Computed values

[r2SCAN] tetragonal Nb2GaSb3 [P-4m2]: E_form of the lowest-energy stoichiometric antisite pair = 0.67 eV
[r2SCAN+rVV10] rhombohedral zinc dichloride [R-3m]: maximum eigenvalue of the hole effective-mass tensor = 2.124 m_e, energy separation between the highest and second-highest valence bands at the VBM k-point = 0.48 eV, average in-plane hole effective mass = 1.92 m_e
[r2SCAN] monoclinic Na5Ir2(HF2)F10 [C2]: magnetization M = 0.00 Bohr magnetons per atom
[rev-vdW-DF2] tetragonal zirconium silicon telluride [P4/nmm]: D_calc = 6.32 g/cm3, electronic DOS g(EF) = 0.14 per eV per atom [measured: density 6.309 g/cm³ (tetragonal, X-ray density from lattice parameters)]
[r2SCAN] orthorhombic MoTeSe [Pnma]: formation enthalpy = -0.51 eV/atom
[mBJ] Li2TlAlS4 [I-42m]: computed TB-mBJ direct–fundamental bandgap difference ΔEg = 0.10 eV
[r2SCAN+rVV10, for the best-conducting or the mean polarisation] tetragonal ThAsSe [P4/nmm]: ħω_p of the lowest plasmon (most conductive polarisation or polarisation average) = 17.50 eV
[r2SCAN] monoclinic Tl4OF2 [C2/m]: high-frequency dielectric constant = 6.72
[r2SCAN] Cs2NaAuO2 [Ibam]: D_calc = 6.10 g/cm3, energy above the convex hull of competing phases = 112 meV/atom, cohesive energy of the solid = 2.97 eV/atom
[r2SCAN+rVV10] tetragonal KTlCl4 [I41/a]: mean refractive index change per unit pressure = 37.33 10⁻³ per GPa, maximum stress-optic constant C = 48.5 per TPa, maximum acousto-optical figure of merit n⁶p²/(ρv³) for longitudinal sound waves = 45.51 10⁻¹⁵ s³/kg, highest value of the Brillouin figure n⁷p²/(ρv) = 431.1 10⁻⁹ m² s/kg
[r2SCAN+rVV10] tetragonal KLiMgS2 [I-4m2]: magnetization M = 0.00 Bohr magnetons per atom
[r2SCAN] tetragonal Li3NbPd2 [P4/mmm]: computed band-gap energy = 0.00 eV